| crystal | case | theory | remark | result |
|---|---|---|---|---|
| amorphous Ga-Zn oxide (Ga:Zn = 1:1) | Zn atom (neighbours O at 1.91, 2.00 and 2.12 Å; H at 1.58 Å; nearest metal Zn at 2.92 Å; 1.58 Å from the defect) at an O vacancy with one H 2.2 Å away (charge -1; as H on metal; the missing O was bonded to 1 Ga and 3 Zn; the metals nearest to the vacant site are Zn at 1.5 Å, Zn at 1.9 Å, Zn at 2.1 Å, Ga at 2.3 Å and Ga at 3.4 Å) | r2SCAN meta-GGA | not checked against measurements; a learned potential made the glass; the structure isn't a minimum in HSE06; metals trap two of the electrons; without the cell's charged background, about 0.2 eV higher per unit of positive charge; with the core hole its sign may differ | initial-state ΔBE(Zn 1s) vs. the Zn mean in the defect-free film 0.19 eV; Zn 1s BE shift (initial state only, same atom, defective minus pristine) -0.15 eV |
| β-PbF2(111) | reaction Pb(NH3)* + NH3(g) → Pb(NH3)2* at a top Pb atom (originally bonded to 7 F), 1.35 nm² cell | rev-vdW-DF2//r2SCAN+rVV10 | not checked against measurements; a state may be metastable | reaction energy of ligand uptake -0.26 eV |